DFT results

low-density amorphous InGaZnO4 (4.75 g/cm³), O atom (neighbours Ga at 1.84 Å (which has 4 O), Ga at 1.88 Å (4 O), In at 2.25 Å (4 O)), pristine structure from quench run 3, 1 eV line broadening, absolute energy scale set by the measured peak of ZnO; r2SCAN with half a core hole (remark: such values missed their lab check; a learned potential made the glass); leading-edge position of the O K-edge XAS at σ_abs = 0.25 Mb 532.23 eV; normalized first moment of the O K-edge XAS spectrum over 528–548 eV 538.93 eV; O K-edge NEXAFS peak position (1st of 2) 535.2 eV; photon energy of O K-edge absorption peak 2 of 2 538.4 eV
amorphous 1:2:1 indium-gallium-zinc oxide, O atom (neighbours Ga at 1.85 Å (which has 5 O), Zn at 1.91 Å (4 O), In at 2.13 Å (7 O)), pristine structure from quench run 2, 1 eV line broadening, absolute energy scale set by the measured peak of ZnO; r2SCAN with half a core hole (remark: such values missed their lab check; a learned potential made the glass); leading-edge position of the O K-edge XAS at σ_abs = 0.25 Mb 531.99 eV; normalized first moment of the O K-edge XAS spectrum over 528–548 eV 539.31 eV; O K-edge NEXAFS peak position (1st of 4) 533.8 eV; photon energy of O K-edge absorption peak 2 of 4 538.4 eV; energy of the 3rd of 4 absorption maxima at the oxygen K edge 542.2 eV; energy of the 4th of 4 peaks in the oxygen K-edge X-ray absorption spectrum 546.8 eV
amorphous 2:1:1 indium-gallium-zinc oxide, O atom (of a hydroxyl; neighbours In at 2.17 Å (which has 6 O), In at 2.25 Å (6 O), In at 2.29 Å (6 O); H at 0.967 Å; 0.97 Å from the defect) at interstitial H (charge +1; as a hydroxyl; nearest metals In at 2.7 Å, In at 2.7 Å, In at 2.8 Å, In at 3.2 Å and Ga at 3.4 Å), broadening of 1 eV, energy axis shifted so the ZnO peak matches experiment; LAK with a full core hole on r2SCAN geometries (remark: such values missed their lab check; a learned potential made the glass); leading-edge position of the O K-edge XAS at σ_abs = 0.25 Mb 533.36 eV; normalized first moment of the O K-edge XAS spectrum over 528–548 eV 539.27 eV; O K-edge NEXAFS peak position (1st of 2) 535.8 eV; photon energy of O K-edge absorption peak 2 of 2 539.9 eV
amorphous oxide of In and Zn in the atomic ratio 1:1, O atom (neighbours Zn at 1.92 Å (which has 4 O), Zn at 2.02 Å (4 O), Zn at 2.07 Å (4 O), In at 2.16 Å (5 O)), pristine structure from quench run 1, 1 eV line broadening, absolute energy scale set by the measured peak of ZnO; LAK with a full core hole on r2SCAN geometries (remark: such values missed their lab check; a learned potential made the glass); leading-edge position of the O K-edge XAS at σ_abs = 0.25 Mb 531.99 eV; normalized first moment of the O K-edge XAS spectrum over 528–548 eV 538.20 eV; O K-edge NEXAFS peak position (1st of 2) 535.0 eV; photon energy of O K-edge absorption peak 2 of 2 539.1 eV
non-crystalline Ga2O3, O atom (neighbours Ga at 1.83 Å (which has 4 O), Ga at 1.99 Å (5 O), Ga at 2.09 Å (5 O), Ga at 2.09 Å (5 O)), pristine structure from quench run 3, 1 eV line broadening, absolute energy scale set by the measured peak of ZnO; r2SCAN with half a core hole (remark: such values missed their lab check; a learned potential made the glass); leading-edge position of the O K-edge XAS at σ_abs = 0.25 Mb 533.32 eV; normalized first moment of the O K-edge XAS spectrum over 528–548 eV 539.58 eV; O K-edge NEXAFS peak position (1st of 2) 535.0 eV; photon energy of O K-edge absorption peak 2 of 2 538.5 eV
amorphous 1:1:4 indium-gallium-zinc oxide, O atom (neighbours Ga at 1.88 Å (which has 5 O), Zn at 1.93 Å (4 O), In at 2.06 Å (5 O)), pristine structure from quench run 1, 1 eV line broadening, absolute energy scale set by the measured peak of ZnO; r2SCAN with a full core hole (remark: such values missed their lab check; a learned potential made the glass); leading-edge position of the O K-edge XAS at σ_abs = 0.25 Mb 531.61 eV; normalized first moment of the O K-edge XAS spectrum over 528–548 eV 538.85 eV; O K-edge NEXAFS peak position (1st of 5) 533.5 eV; photon energy of O K-edge absorption peak 2 of 5 536.0 eV; energy of the 3rd of 5 absorption maxima at the oxygen K edge 537.2 eV; energy of the 4th of 5 peaks in the oxygen K-edge X-ray absorption spectrum 539.0 eV
amorphous In-Ga oxide (In:Ga = 1:1), O atom (of a hydroxyl; neighbours Ga at 1.96 Å (which has 5 O), In at 2.09 Å (6 O); H at 1.008 Å; 1.01 Å from the defect) at interstitial H (charge +1; as a hydroxyl; nearest metals Ga at 2.5 Å, Ga at 2.7 Å, In at 2.7 Å, In at 2.7 Å and Ga at 2.8 Å), 1 eV broadening, energy scale calibrated to ZnO's measured peak; r2SCAN with a full core hole (remark: such values missed their lab check; a learned potential made the glass); leading-edge position of the O K-edge XAS at σ_abs = 0.25 Mb 533.18 eV; normalized first moment of the O K-edge XAS spectrum over 528–548 eV 539.74 eV; O K-edge NEXAFS peak position (1st of 2) 534.7 eV; photon energy of O K-edge absorption peak 2 of 2 539.5 eV
amorphous 5:1:3 indium-gallium-zinc oxide, O atom (neighbours In at 2.06 Å (which has 6 O), In at 2.07 Å (6 O), In at 2.10 Å (5 O)), pristine structure from quench run 4, 1 eV line broadening, absolute energy scale set by the measured peak of ZnO; r2SCAN with half a core hole (remark: such values missed their lab check; a learned potential made the glass); leading-edge position of the O K-edge XAS at σ_abs = 0.25 Mb 531.35 eV; normalized first moment of the O K-edge XAS spectrum over 528–548 eV 538.52 eV; O K-edge NEXAFS peak position (1st of 3) 533.5 eV; photon energy of O K-edge absorption peak 2 of 3 539.0 eV; energy of the 3rd of 3 absorption maxima at the oxygen K edge 546.8 eV
amorphous In-Ga-Zn oxide (In:Ga:Zn = 5:1:6), mean spectrum of 8 random O atoms, defect-free, quenched sample 1, 1 eV broadening, energy scale calibrated to ZnO's measured peak; r2SCAN with a full core hole (remark: such values missed their lab check; a learned potential made the glass); leading-edge position of the O K-edge XAS at σ_abs = 0.25 Mb 531.84 eV; normalized first moment of the O K-edge XAS spectrum over 528–548 eV 538.41 eV; O K-edge NEXAFS peak position (1st of 2) 534.3 eV; photon energy of O K-edge absorption peak 2 of 2 538.2 eV
amorphous 10:1:1 indium-gallium-zinc oxide, O atom (neighbours Ga at 1.87 Å (which has 4 O), In at 2.11 Å (5 O), In at 2.22 Å (5 O)), pristine structure from quench run 1, 1 eV line broadening, absolute energy scale set by the measured peak of ZnO; LAK with a full core hole on r2SCAN geometries (remark: such values missed their lab check; a learned potential made the glass); leading-edge position of the O K-edge XAS at σ_abs = 0.25 Mb 531.53 eV; normalized first moment of the O K-edge XAS spectrum over 528–548 eV 538.09 eV; O K-edge NEXAFS peak position (1st of 3) 532.8 eV; photon energy of O K-edge absorption peak 2 of 3 535.2 eV; energy of the 3rd of 3 absorption maxima at the oxygen K edge 540.3 eV
amorphous 1:3:6 indium-gallium-zinc oxide, O atom (neighbours Zn at 1.93 Å (which has 4 O), Zn at 1.99 Å (4 O), Ga at 2.06 Å (5 O), In at 2.12 Å (6 O)), pristine structure from quench run 4, 1 eV line broadening, absolute energy scale set by the measured peak of ZnO; r2SCAN with half a core hole (remark: such values missed their lab check; a learned potential made the glass); leading-edge position of the O K-edge XAS at σ_abs = 0.25 Mb 532.29 eV; normalized first moment of the O K-edge XAS spectrum over 528–548 eV 539.13 eV; O K-edge NEXAFS peak position (1st of 3) 535.2 eV; photon energy of O K-edge absorption peak 2 of 3 538.1 eV; energy of the 3rd of 3 absorption maxima at the oxygen K edge 540.6 eV
amorphous 4:1:1 indium-gallium-zinc oxide, hydroxyl's O at interstitial H (charge +1); r2SCAN with half a core hole (remark: such values missed their lab check; a learned potential made the glass; some sites aren't minima in HSE06; some sites include a lasting rearrangement of the glass); average oxygen K-edge X-ray absorption threshold of 16 sites, taken where the cross section reaches 0.25 Mb with 1 eV broadening and calibration against the measured peak of ZnO 533.23 eV; O K-edge XANES onset energy (minimum across 16 sites, 0.25 Mb cross-section criterion, 1 eV broadening, energy scale aligned with the measured ZnO peak) 532.54 eV; O K-edge onset (σ = 0.25 Mb, 1 eV broadening, calibrated to expt. ZnO peak, max. of 16 sites) 534.26 eV; O K-edge NEXAFS onset scatter (1σ, N = 16 sites) 0.41 eV; mean O K-edge absorption onset over the 3 sites bonded to 2 In (cross-section threshold 0.25 Mb, 1 eV broadening, calibrated to the measured ZnO peak) 532.92 eV; O K-edge absorption onset averaged over the 5 sites bonded to 2 In and 1 Zn (0.25 Mb threshold, 1 eV broadening, calibrated to the measured ZnO peak) 533.13 eV
amorphous 4:2:3 indium-gallium-zinc oxide, O atom (neighbours Zn at 1.95 Å (which has 4 O), Ga at 1.99 Å (5 O), In at 2.10 Å (5 O)), pristine structure from quench run 2, 1 eV line broadening, absolute energy scale set by the measured peak of ZnO; LAK with a full core hole on r2SCAN geometries (remark: such values missed their lab check; a learned potential made the glass); leading-edge position of the O K-edge XAS at σ_abs = 0.25 Mb 531.10 eV; normalized first moment of the O K-edge XAS spectrum over 528–548 eV 538.25 eV; O K-edge NEXAFS peak position (1st of 4) 536.5 eV; photon energy of O K-edge absorption peak 2 of 4 538.9 eV; energy of the 3rd of 4 absorption maxima at the oxygen K edge 543.2 eV; energy of the 4th of 4 peaks in the oxygen K-edge X-ray absorption spectrum 546.7 eV
amorphous 3:1:1 indium-gallium-zinc oxide, O atom (neighbours Ga at 2.01 Å (which has 5 O), In at 2.20 Å (5 O), In at 2.20 Å (5 O), In at 2.27 Å (5 O)), pristine structure from quench run 3, 1 eV line broadening, absolute energy scale set by the measured peak of ZnO; r2SCAN with a full core hole (remark: such values missed their lab check; a learned potential made the glass); leading-edge position of the O K-edge XAS at σ_abs = 0.25 Mb 531.74 eV; normalized first moment of the O K-edge XAS spectrum over 528–548 eV 538.51 eV; O K-edge NEXAFS peak position (1st of 3) 533.2 eV; photon energy of O K-edge absorption peak 2 of 3 539.1 eV; energy of the 3rd of 3 absorption maxima at the oxygen K edge 544.1 eV
amorphous In-Ga-Zn oxide (In:Ga:Zn = 2:2:1), O atom (of a hydroxyl; neighbours Zn at 1.99 Å (which has 4 O), In at 2.17 Å (5 O), In at 2.59 Å (6 O); H at 1.010 Å; 1.01 Å from the defect) at interstitial H (charge +1; as a hydroxyl; nearest metals Zn at 2.4 Å, In at 2.6 Å, In at 2.7 Å, Zn at 2.8 Å and Ga at 2.9 Å), 1 eV broadening, energy scale calibrated to ZnO's measured peak; r2SCAN with half a core hole (remark: such values missed their lab check; a learned potential made the glass); leading-edge position of the O K-edge XAS at σ_abs = 0.25 Mb 532.64 eV; normalized first moment of the O K-edge XAS spectrum over 528–548 eV 540.00 eV; O K-edge NEXAFS peak position (1st of 2) 534.2 eV; photon energy of O K-edge absorption peak 2 of 2 540.9 eV
amorphous oxide of In and Zn in the atomic ratio 1:3, O atom (neighbours Zn at 1.89 Å (which has 4 O), Zn at 1.94 Å (4 O), Zn at 1.98 Å (4 O), Zn at 2.08 Å (4 O)), pristine structure from quench run 2, 1 eV line broadening, absolute energy scale set by the measured peak of ZnO; r2SCAN with a full core hole (remark: such values missed their lab check; a learned potential made the glass); leading-edge position of the O K-edge XAS at σ_abs = 0.25 Mb 532.27 eV; normalized first moment of the O K-edge XAS spectrum over 528–548 eV 538.74 eV; O K-edge NEXAFS peak position (1st of 3) 534.7 eV; photon energy of O K-edge absorption peak 2 of 3 537.6 eV; energy of the 3rd of 3 absorption maxima at the oxygen K edge 545.1 eV